Simulation summary

Crystal, Symmetry, System, Functional, Remark, Result, measured
monoclinic ordered IrGe0.5Si0.5, "P21, monoclinic", "(100) surface plane, 4.8 Å thick layer", GGA-PBE, -, specific surface energy 0.94 J m⁻², -
AuPtSn8, -, "(010) slab, film thickness ~12 Å, plane indexed on the ordered lattice, Ge replacing the outermost Sn atoms", HSE, doubtful: this k-mesh is coarse for a metal, vacuum work function 4.18 eV, -
ZrPt2Se3Te3, -, "Sb substituting for Se (next to 2 Pt and 1 Zr) in a sheet, 11.1% Sb", GGA-PBEsol, doubtful, vacuum work function 4.62 eV, -
trigonal Cd2Se2SnTe, "P-3m1, trigonal", "(11-20) surface plane, 8.3 Å thick layer", PBE+D3, doubtful: it includes the strain energy of another functional's geometry, specific surface energy 0.57 J m⁻², -
L10 FeNi, P4/mmm, -, GGA-PBEsol, -, lattice parameter a 2.474 angstrom; lattice constant c 3.526 angstrom; ρ 8.816 g cm⁻³; mean nearest-neighbour distance 2.474 angstrom; minimum atomic pair distance r_min 2.474 angstrom, "a = 2.533, c = 3.582 Å (tetrataenite, X-ray diffraction); FeNi (tetrataenite, P4/mmm): density 8.28 g/cm³"
hexagonal Al3B3N3P2Sb, "P-62m, hexagonal", -, PBE+D3(BJ), -, ρ 3.230 g cm⁻³; mean nearest-neighbour distance 1.855 angstrom; lattice parameter a 5.628 angstrom; lattice constant c 6.355 angstrom; average distance d_avg from P to the 3 nearest atoms 1.789 angstrom; average distance d_avg from Sb to the 3 nearest atoms 2.066 angstrom, -
rhombohedral ordered Mg0.5Zn0.5O, "R3m, rhombohedral", "(11-20) surface plane, 6.5 Å thick layer", HSE03, -, valence band maximum below the vacuum level 6.42 eV, -
trigonal AgIn, "P3m1, trigonal", -, GGA-PBE, -, formation energy from the elements 0.05 eV atom⁻¹, -
orthorhombic ordered PbZr0.5Ti0.5O3, "Pmm2, orthorhombic", "In_Pb, on 1 of 6 sublattice sites", HSEsol, doubtful, calculated max. energy gap near EF 1.167 eV, -
3R-molybdenum diselenide, -, "ultrathin sheet, 2-layer", HSE06@PBE, doubtful, valence band maximum below the vacuum level 5.21 eV, -
tetragonal CHf2N, "P4/mmm, tetragonal", -, MS2, doubtful, DOS within ~0.4 eV of EF 0.217 states/eV per atom; mixing enthalpy with respect to Fm-3m HfC and Fm-3m HfN -58.53 meV/atom, -
hexagonal AgCNaO3, "P63/mmc, hexagonal", -, PBEsol+D3, doubtful: the cell and its end members may not have kept one structure, mixing enthalpy with respect to P63/mmc Na2CO3 and P63/mmc Ag2CO3 -17.45 meV/atom, -
cubic silver oxide, -, "(111) surface plane, 5.4 Å thick layer", PBE+D3(BJ), -, electron affinity χ 4.67 eV, -
monoclinic ordered CoSi0.5Ge0.5, "P21, monoclinic", -, DFT-LDA, -, calculated VBM–CBM gap 0.00 eV, -
hexagonal hafnium nitride, "P63/mmc, hexagonal", -, r²SCAN, -, DOS within ~0.2 eV of EF 0.252 states/eV per atom, -
rhombohedral tungsten ditelluride, "R3m, rhombohedral", "ultrathin sheet, 3-layer", rVV10, -, mean nearest-neighbour distance 2.768 angstrom; separation of the outermost nuclei along the surface normal 17.98 angstrom; average spacing between neighboring layers 7.160 angstrom, -
GeSi2, Imm2, "(010) surface, 5.9 Å film, hydrogen-capped", r²SCAN, -, calculated VBM–CBM gap 1.76 eV, -
aluminum nitride, -, "As_N, on 1 of 18 sublattice sites", GGA-PBE, doubtful: it includes the strain energy of another functional's geometry, substitution energy E_sub 5.26 eV, -
orthorhombic ordered Sn0.75Si0.25O2, "Cmmm, orthorhombic", -, GGA-PBE, -, calculated max. energy gap near EF 0.413 eV; calculated energy gap between occupied and unoccupied states 0.413 eV, -
alpha-tin monosulfide, -, "(010) surface plane, 8.1 Å thick layer", HSE, -, valence band maximum below the vacuum level 5.46 eV, "SnS (Pnma): ionisation energy 4.71 eV (single crystal, 300 K, XPS)"
CHf2Sn MAX phase, "P63/mmc, hexagonal", "V_C (q = 0), 32 atoms/cell", GGA-PBE, -, DOS within ~0.4 eV of EF 0.435 states/eV per atom, -
trigonal HfN3Ti2, "P-3m1, trigonal", -, GGA-PBEsol, -, lattice parameter a 3.059 angstrom; lattice constant c 7.423 angstrom; ρ 8.732 g cm⁻³; mean nearest-neighbour distance 2.143 angstrom; minimum atomic pair distance r_min 2.118 angstrom, -
orthorhombic NiPtSi2, "Pmc21, orthorhombic", -, r2SCAN+rVV10, -, DOS within ~0.2 eV of EF 0.237 states/eV per atom, -
orthorhombic N5Nb3V2, "Amm2, orthorhombic", "(010) surface plane, 7.1 Å thick layer", GGA-PBEsol, -, mean nearest-neighbour distance 2.075 angstrom; vertical distance between the film's topmost and bottommost nuclei 5.581 angstrom; minimum atomic pair distance r_min 2.031 angstrom, -